We ran r2SCAN meta-GGA on AlNi2La2 (space group P4/mbm) and found that its unscreened intraband plasma energy is 3.63 eV, its smallest principal value of unscreened ħω_p is 3.35 eV, its energy of the lowest-lying plasmon is 12.61 eV, its plasmonic quality factor −ε1/ε2 at 633 nm is 0.13, its solar absorptivity of the opaque material is 38 % and its light transmittance τv of a 10 nm layer is 21 %. We ran r2SCAN+rVV10 on C9H13EuN4O9 (space group P-1) and found that its elastic tensor component C44 is 24.9 GPa, its elastic tensor component C55 is 19.2 GPa, its elastic tensor component C66 is 22.6 GPa, its elastic tensor component C14 is 2.5 GPa, its elastic tensor component C15 is 7.0 GPa and its elastic tensor component C16 is 4.4 GPa. When SmAg(C2O4)(SO4)·2H2O (space group P2_1/c) is calculated with r2SCAN+rVV10, the energy separation between the two highest valence bands is 0.00 eV. We ran r2SCAN+rVV10 on C10H16Cl4Se (space group C2/c) and found that its n(C 2p) per atom summed over filled states is 3.2, its n(H 1s) per atom summed over filled states is 0.7, its occupied H 1s band center relative to the valence band maximum is -4.48 eV, its n(Se 4p) per atom summed over filled states is 3.4, its n(Cl 3p) per atom summed over filled states is 5.3 and its occupied Cl 3p band center relative to the valence band maximum is -1.51 eV. We ran r2SCAN meta-GGA on CuRu3Y4 (space group P4/mmm) and found that its average volume per atom is 19.8 Å3/atom. When Pt6Pd5Nb (space group Immm) is calculated with r2SCAN meta-GGA, the average volume per atom is 15.2 Å3/atom. When Cu2CaSr2O4Cl2 (space group I4/mmm) is calculated with r2SCAN meta-GGA, the average volume per atom is 15.4 Å3/atom. We ran r2SCAN meta-GGA on Li8Pr7Ge10 (space group Cmmm) and found that its rigidity modulus is 49.0 GPa, its Young's modulus is 117 GPa, its Poisson's ratio (μ) is 0.19, its ρ is 5.63 g/cc, its bulk modulus of elasticity is 62.5 GPa and its elastic anisotropy (universal index) is 0.30.